formula & space group & system & theory & remark & calculated E_gap [eV] \\
\hline
La2AgSi3 & #187 & (11-20) surface, thickness t = 6.3 Å & r²SCAN & - & 0.00 \\
K2Pd2CoS4 & Fmmm & (110) surface, 10.5 Å film & LDA & - & 0.00 \\
LaY5P2As4 & #12 & - & r²SCAN & - & 0.00 \\
SrAl2Ge2O8 & #147 & (10-11) surface, thickness t = 11.9 Å & sX-LDA & - & 3.32 \\
Mg3PtPd & - & (001) film, about 9 Å thick ({110} on the underlying tetragonal axes), with Zn for the outermost Mg & HSE12s & - & 0.00 \\
ScMoO4F & #12 & - & HISS & - & 6.10 \\
Zn4S3Te & #160 & (11-20) surface, thickness t = 3.9 Å & r²SCAN & - & 3.24 \\
ZrTeSe4 & #10 & free-standing 2D crystal, number of layers: 2 & HSE06+D3 & - & 1.40 \\
hexagonal LaH3O3 & - & (0001) surface, thickness t = 3.8 Å & HISS & - & 6.65 \\
La3Ni2Ge2 & Immm & - & HISS & - & 0.00 \\
Sr6AlSb2 & #189 & - & GGA-PBEsol & - & 0.00 \\
Li3AcAsP & C2/m & - & HSE & - & 1.16 \\
RbTlO & C2/m & (010) surface, 11.0 Å film & WC & - & 1.23 \\
Sc4Pt2CuZn & - & thin film exposing the (11-20) face, thickness ≈ 9 Å, indexed as {110} in the underlying cubic cell, Au substituted for the outermost Cu & HSE & - & 0.00 \\
Co6HfTi2Si6 & #69 & - & HSE & - & 0.00 \\
Ga4Al2PSb3As2 & #1 & - & HSE & - & 0.82 \\
InGa2P2As & #44 & - & r2SCAN+SOC & - & 1.13 \\
LiNi2Si & Fm-3m & (110) surface, 7.7 Å film & r2SCAN+rVV10 & - & 0.00 \\
Sr2IrNiO6 & #87 & - & HSE & - & 1.52 \\
InGa3BP5 & #160 & - & HISS & - & 1.23 \\
Rb2Bi2O5 & #1 & - & HSE & doubtful: the cells may differ in a second way, such as a distortion that only some of them made, so their differences needn't come from the stated change & 3.04 \\
Hf4Ru5Sn & #123 & (101) surface, thickness t = 9.5 Å & HSE & - & 0.00 \\
Pb4GeTe5 & #79 & (110) surface, thickness t = 14.2 Å & HSE & - & 1.59 \\
MnCoGe & Pnma & (010) surface, 5.6 Å film & HSE & - & 0.00 \\
CaMg3Zn & P21/m & (010) surface, 8.5 Å film & HSEsol & - & 0.00 \\
YPt2Al & #166 & - & HSEsol & - & 0.00 \\
Ta4Ru3RhGa2Al2 & Imm2 & - & HISS & - & 0.00 \\
HfCo4As2 & #136 & (100) surface, thickness t = 3.5 Å & r²SCAN & - & 0.00 \\
CsSnFBr2 & #11 & (010) surface, thickness t = 6.6 Å & HSE & doubtful: the cells may differ in a second way, such as a distortion that only some of them made, so their differences needn't come from the stated change & 4.25 \\
BaAgPb & #63 & - & r²SCAN & - & 0.00 \\
Nb2CrMn3Ru6 & #12 & - & LDA & - & 0.00 \\
RbCrSe2 & #160 & - & PBEsol+DMFT & - & 1.32 \\